{"compound": "Ca₂Al₃As₃", "space_group": "P4mm, no. 99", "method": "DFT-LDA", "near-Fermi-level density of states (DOS, window half-width ≈ 0.2 eV) [states/eV per atom]": 0.243}
{"compound": "SrMn2BiO6", "space_group": "I4mm", "method": "PBEsol+U", "near-Fermi-level density of states (DOS, window half-width ≈ 0.2 eV) [states/eV per atom]": 0.103, "spin polarization near the Fermi level [%]": 100, "maximum local spin moment [Bohr magnetons]": 3.544}
{"compound": "Cr6RuIrN2", "space_group": "P4/mmm", "method": "r2SCAN+rVV10", "near-Fermi-level density of states (DOS, window half-width ≈ 0.2 eV) [states/eV per atom]": 1.212}
{"compound": "Co₅Pd₃", "space_group": "P6̄m2, no. 187", "method": "GGA-PBE", "near-Fermi-level density of states (DOS, window half-width ≈ 0.2 eV) [states/eV per atom]": 1.084, "spin polarization near the Fermi level [%]": -57.44, "maximum local spin moment [Bohr magnetons]": 1.855}